DFT results

1. adsorbate-free Mo(110), surface Mo atom (bonded to H and 10 Mo; 0.1 Å above the adsorbate-free surface's top heavy atom) beside intact adsorbed acetylacetone (enol), coverage 0.89 per nm²: PBEsol ΔSCF on r2SCAN+rVV10 geometries (remark: its lab check passed, but had no case like this) binding energy of the Mo 3d5/2 photoemission line (zero at the Fermi level, calibrated using one measured line) 227.77 eV, Mo 3d5/2 BE shift from the substrate signal -0.13 eV
2. bare CoSi2(111), ending in a Si-Co-Si trilayer, Mo atom (bonded to 6 C, and to Si of the surface) of intact adsorbed Mo(CO)6, coverage 0.91 per nm²: RPBE ΔSCF on r2SCAN+rVV10 geometries (remark: its lab check passed, but had no case like this; its calibration, in a metal, may not carry over; at best metastable, as a reacted form is lower; less sure for a transition metal in a compound) binding energy of the Mo 3d5/2 photoemission line (zero at the Fermi level, calibrated using one measured line) 228.64 eV
3. a-Al2O3 with Mo(110) top and bottom electrodes, mean line of the regular Mo atoms inside the electrode in a stack: r2SCAN ΔSCF (remark: one small model of the interface; the stack has a lower, rebuilt form) molybdenum 3d5/2 photoelectron binding energy Eb below the Fermi level, calibrated to one experimental reference line 228.08 eV
4. amorphous Si3N4 surface with 4.3 NH2 and 4.3 NH groups per nm², Mo atom (bonded to 4 N, and to N of the surface) of intact adsorbed Mo(NMe2)4, coverage 0.86 per nm²: r2SCAN ΔSCF on r2SCAN+rVV10 geometries (remark: its lab check passed, but had no case like this; one small patch, and a learned potential made the glass; the surface is metastable, as it has a lower form; partly dissociated, with a bond stretched by over 18%; its calibration, in a metal, may not carry over; a bond of the surface opens; less sure for a transition metal in a compound) Mo 3d5/2 XPS binding energy referred to the vacuum level of the surface before adsorption and calibrated to a single measured peak 233.55 eV
5. amorphous SiO2 with 4.1 OH groups/nm², Mo atom (in a molecule with no bond to the surface; bonded to 4 N) of intact adsorbed Mo(NMe2)4, coverage 0.69 per nm²: PBEsol ΔSCF on r2SCAN+rVV10 geometries (remark: its lab check passed, but had no case like this; one small patch, and a learned potential made the glass; the surface is metastable, as it has a lower form; its calibration, in a metal, may not carry over; at best metastable, as a reacted form is lower; less sure for a transition metal in a compound) Mo 3d5/2 XPS binding energy referred to the vacuum level of the surface before adsorption and calibrated to a single measured peak 233.91 eV
6. hydroxylated bixbyite In2O3(111), with 3.4 bridging OH per nm², Mo atom (in ClMoO2; bonded to 2 O and Cl, and to O of the surface) of the adsorbed product of the step O-H* + MoO2Cl2 → O-MoO2Cl* + HCl, coverage 0.56 per nm²: PBEsol ΔSCF on r2SCAN+rVV10 geometries (remark: its lab check passed, but had no case like this; its calibration, in a metal, may not carry over; the product may have lower forms; less sure, as electrons probably drifted into a level that the hole pulls down; functionals disagree widely; less sure for a transition metal in a compound) Mo 3d5/2 XPS binding energy referred to the vacuum level of the surface before adsorption and calibrated to a single measured peak 236.44 eV
7. adsorbate-free W(110), Mo atom (in Cl3Mo; bonded to 3 Cl, and to 4 W of the surface) of the adsorbed product of the step MoCl4* → MoCl3* + Cl* (earlier: MoCl5 dissociates at its bond to Cl), coverage 0.88 per nm²: RPBE ΔSCF on r2SCAN+rVV10 geometries (remark: its lab check passed, but had no case like this; its calibration, in a metal, may not carry over; the product may have lower forms; less sure for a transition metal in a compound) binding energy of the Mo 3d5/2 photoemission line (zero at the Fermi level, calibrated using one measured line) 227.57 eV
8. pristine (-111) facet of m-HfO2, Mo atom (bonded to 6 C) of intact adsorbed Mo(CO)6, coverage 0.76 per nm²: r2SCAN ΔSCF on r2SCAN+rVV10 geometries (remark: its lab check passed, but had no case like this; its calibration, in a metal, may not carry over; less sure for a transition metal in a compound) Mo 3d5/2 XPS binding energy referred to the vacuum level of the surface before adsorption and calibrated to a single measured peak 233.15 eV
9. bare RuAl(110) surface, Mo atom (bonded to 2 O and 2 Cl, and to 2 Ru and Al of the surface) of intact adsorbed MoO2Cl2, coverage 1.00 per nm²: PBEsol ΔSCF on r2SCAN+rVV10 geometries (remark: its lab check passed, but had no case like this; partly dissociated, with a bond stretched by over 18%; its calibration, in a metal, may not carry over; at best metastable, as a reacted form is lower; less sure for a transition metal in a compound) binding energy of the Mo 3d5/2 photoemission line (zero at the Fermi level, calibrated using one measured line) 229.28 eV
10. hydroxylated hexagonal La2O3(0001), with 10.0 OH per nm², Mo atom (in ClMoO2; bonded to 2 O and Cl, and to 2 O of the surface) of the adsorbed product of the step O-H* + MoO2Cl2 → O-MoO2Cl* + HCl, coverage 0.83 per nm²: PBEsol ΔSCF on r2SCAN+rVV10 geometries (remark: its lab check passed, but had no case like this; one of several forms of this termination; the surface is metastable, as it has a lower form; its calibration, in a metal, may not carry over; the product may have lower forms; a little less sure, as it converged slowly; less sure for a transition metal in a compound) Mo 3d5/2 XPS binding energy referred to the vacuum level of the surface before adsorption and calibrated to a single measured peak 235.46 eV
11. bare NiAl(110) surface, Mo atom (in Cl3MoO; bonded to O and 3 Cl, and to Ni and Al of the surface) of reacted MoOCl4 (split into Cl3MoO (on Al and Ni) and Cl (on Al and Ni)), coverage 1.08 per nm²: r2SCAN ΔSCF on r2SCAN+rVV10 geometries (remark: its lab check passed, but had no case like this; its calibration, in a metal, may not carry over; other products may be lower; less sure for a transition metal in a compound) binding energy of the Mo 3d5/2 photoemission line (zero at the Fermi level, calibrated using one measured line) 228.97 eV